r²SCAN ΔSCF on r²SCAN+rVV10 geometries predicts that a C atom (bonded to H, 2 C and Hf; one of 10 alike) of intact adsorbed HfCp2Cl2 on amorphous Al2O3 with 7.2 OH per nm² (coverage 0.90 per nm²) (remark: not checked against measurements; one small patch, and a learned potential made the glass; the surface is metastable, as it has a lower form) has an initial-state part of the C 1s shift (relative to C bonded to H, 2 C and Hf in gaseous HfCp2Cl2) of -0.10 eV.